AgAuSn [#216] by mBEEF => mean density of states in a window of roughly ±0.4 eV centred on E_F 0.378 states/eV per atom
ordered Mg0.5Cd0.125Zn0.375O [#1], neutral Zn-site vacancy (site 2 of 3), periodic cell with 32 atoms by r2SCAN meta-GGA => calculated maximum gap around the Fermi energy 1.559 eV, calculated ε(lowest unoccupied) − ε(highest occupied) 0.121 eV
In3AlNP3 [#8], neutral P-site vacancy (site 6 of 6), vs. pure elements, 48 atoms/cell by HSE06 hybrid DFT (remark: doubtful: it includes the strain energy of another functional's geometry) => formation enthalpy 2.10 eV
gamma-Nb5Si3, In substituting for Si, 1-in-12 replacement by HSE06 hybrid DFT (remark: doubtful: the average over energy may be far from the value at the Fermi level itself, and can even change the other way) => mean density of states in a window of roughly ±0.4 eV centred on E_F 0.413 states/eV per atom
ZrGaSe [#129], (100) facet, 7.3 Å thick by DFT-LDA => calculated energy gap 0.00 eV
ZrPdNiSn [F-43m], neutral Zr vacancy, 32-atom cell by HSE06 hybrid DFT => mean density of states in a window of roughly ±0.4 eV centred on E_F 0.352 states/eV per atom
CePdSb [#194] by r2SCAN+SOC => mean density of states in a window of roughly ±0.2 eV centred on E_F 0.312 states/eV per atom, maximum local spin moment 0.967 μB, maximum on-site orbital magnetic moment (absolute value) 0.190 μB; vs measured: CePdSb (phase not stated): ordered moment = 0.9 μB (for Ce, low temperature)
anti-ThCr2Si2-type La2BiO2, Nb substituting for La, 1-in-10 replacement by HSE06 hybrid DFT (remark: doubtful: the run may have ended in a false, metastable or unconverged electronic or spin state) => substitution energy E_sub 4.21 eV